Simulation summary

Within transition-state theory on optB88-vdW//r2SCAN+rVV10 (no better than guessing on published processes), the initial uptake of tricarbonyl(trimethylenemethane)ruthenium after the inhibitor (dimethylamino)trimethylsilane (100 Pa; a full layer wherever it stays) on Si0.5Ge0.5(100)-(2×1), with one H on each dimer atom versus amorphous SiO2 with 4.1 OH per nm² (precursor gas at 10 Pa) (remark: r2SCAN+rVV10 missed its lab check on sticking probabilities; first steps on ideal surfaces, not a film's selectivity; one patch of a glass that a learned potential made; the limits are for a further step that takes 1 s or no time; the reference surface relaxed to a lower form; the slab has a lower form; this approach missed its lab check on selectivity; uptake on H-terminated SiGe is rough; uptake on SiO2 is rough) is found to have a lower limit of log10 of the uptake rate on H-terminated SiGe over that on SiO2 (150 °C) of 16.0, a lower limit of log10 of the uptake rate on H-terminated SiGe over that on SiO2 (250 °C) of 13.1, a upper limit of log10 of the uptake rate on H-terminated SiGe over that on SiO2 (150 °C) of 20.5 and a upper limit of log10 of the uptake rate on H-terminated SiGe over that on SiO2 (250 °C) of 17.8.